| Formula | Space group | System | Method | Remark | Result |
|---|---|---|---|---|---|
| InGaZnO4 in the R3m structure with 11.1% Ta occupancy of the Ga positions (dopant density 1.4×10²¹ cm⁻³) | - | host crystal with unmixed Ga and Zn layers at its undoped r2SCAN lattice constants, regularly spaced neutral dopants on sites with mirror symmetry only, without spin-orbit effects | HSE06 on r²SCAN geometries | not checked against measurements; another form is close in energy, and other methods may prefer it | Fermi level relative to the conduction band minimum of the undoped host at the same electron concentration with a jellium background 2.001 eV |
| N diffusion along the coherent interface of Ir(111) with Ru(0001) | - | matched at 1:1 surface cells, rotated by 0°, Ru strained by 0.5% and 0.5% | RPBE | the same calculation in r2SCAN missed its lab check; an idealized interface | energy of substitutional N above the most favourable N configuration there 0.98 eV; interstitial nitrogen energy relative to the most stable nitrogen state there 0.00 eV |
| amorphous In-Ga-Zn oxide (In:Ga:Zn = 10:1:1) | - | In atom (bonded to 5 O at 2.09 to 2.18 Å), defect-free, quenched sample 5 | HSE06 on r²SCAN geometries | such values missed their lab check, which had only other elements; a learned potential made the glass | C_Q (e²qQ/h) of ¹¹⁵In 169 MHz |
| common salt | #225 | fully relaxed (111)[11-2] shear deformation | r²SCAN | - | strain perpendicular to the slip plane at a shear strain of 1.4% 0.0 %; strain perpendicular to the slip plane at a shear strain of 3.5% 0.2 %; strain perpendicular to the slip plane at a shear strain of 7% 0.6 %; strain perpendicular to the slip plane at a shear strain of 10.5% 1.3 %; strain perpendicular to the slip plane at a shear strain of 14% 2.2 %; strain perpendicular to the slip plane at a shear strain of 17.5% 3.3 % |
| Hf(MeCp)2(NH2) adsorbed on Hf/N-terminated HfN(100) | - | - | rev-vdW-DF2 | - | adsorbate net charge from Bader charge analysis -0.35 e; work-function difference between the surface with and without the adsorbate, one adsorbate per 1.54 nm² -0.45 eV; maximum harmonic vibrational wavenumber of the adsorbate 3470 cm^-1 |
| single layer of NbOI2-type ZrOI2 | - | after relaxation of an initially polar structure | r²SCAN+rVV10 | not checked against measurements; it has no polar well | distance between the top and bottom atomic planes 4.19 Å |
| rutile titanium(IV) oxide | #136 | Zn replacing Ti, charge -1, spin 1/2, about Cs symmetry, nucleus: O with 3 Ti at 1.93 to 2.00 Å, 2.72 Å from the atom with the most spin, mean of 2 alike | r²SCAN on HSE06 geometries | this charge is never the stable one | ¹⁷O NQCC 1.51 MHz; site spin magnetisation (Voronoi-cell integration) 0.040 electrons |
| H at an interstitial site in amorphous In-Sn oxide (In:Sn = 9:1 at. ratio) | - | - | DD-PBE0 | a learned potential made the glass; not checked against measurements; leaves out levels buried in the valence band; some of its traps are shallow in r2SCAN, and may ionise in a larger cell | σ over sites of the occupied KS defect-level energy (q = -1, OH beside two trapped electrons) 0.47 eV |
| ferroelectric o-phase (Pca21) Hf0.5Zr0.5O2 (001) layer between two grounded Mo (110) contacts | - | 8 cation planes thick, ordered alloy, bcc Mo strained to fit the film, abrupt single-domain model, polarization counted from cubic fluorite, with Ta in place of the metal of the electrode's first plane at its top interface, at the bottom electrode | PBEsol with a finer k-mesh on r²SCAN+rVV10 geometries | the same calculation in r2SCAN+rVV10 missed its lab check; includes any change in the interface's bonding | ΔφBn on switching P from pointing toward the electrode to pointing away from it 0.04 eV |
| freestanding (101)-oriented ZrO2 thin film 8 cation layers thick, cut from the ferroelectric orthorhombic Pca2_1 phase | - | 37 Å² surface cell with 1 O chemisorbed on each side in a peroxide configuration, polar along [001] | HSE06 on r²SCAN+rVV10 geometries | not checked against measurements; includes the effect of the field from its faces' net charge; it may have no barrier to the lower form; only metastable | surface excess energy per unit area relative to the parent crystal and gaseous O2 at 0 K, averaged over both sides 1.811 J/m2; energy above the monoclinic bulk (space group P21/c), with O2 referenced to the free molecule at 0 K 586.6 meV per cation |
| reaction H2O* + F* → HF* + OH* on Al/Cu-terminated θ-CuAl2(101) | - | - | r²SCAN+rVV10//rev-vdW-DF2 | the same calculation in rev-vdW-DF2 missed its lab check; a lower minimum lies just before the saddle | reaction barrier referenced to the separately adsorbed reactants 0.76 eV |
| low-quartz SiO2(0001) with 2.8 HCl per nm² in addition to 9.7 geminal silanols per nm² | - | one impact of a neutral 25 eV Ar atom, perpendicular incidence, target point 0.1 Å from the highest Si, line 1.83 Å from H lying 1.2 Å above the top and 1.46 Å from H lying 0.7 Å above the top, substrate at 0 K | r²SCAN molecular dynamics | not checked against measurements; the total energy wasn't well conserved; one trajectory, not a mean | kinetic energy of the scattered Ar 1.18 eV; energy ratio E1/E0 of the scattered Ar projectile 4.7 % |